Simulation summary

Q: What does N12 give for CaO (biaxial ε_∥ = +1.6%, (111) plane)?
A: The lowest zone-centre optic mode frequency (negative when imaginary) is 247.2 cm⁻¹, the one-third of the trace of the high-frequency dielectric tensor is 3.685, the polarization-averaged long-wavelength refractive index is 1.919 and the birefringence n_∥ − n_⊥ relative to the optic axis is -0.012.
Measurements on unstrained CaO (cubic, Fm-3m) find a refractive index of 1.837 (293 K). Measurements on unstrained CaO (rocksalt, Fm-3m) find an electronic permittivity of 3.33.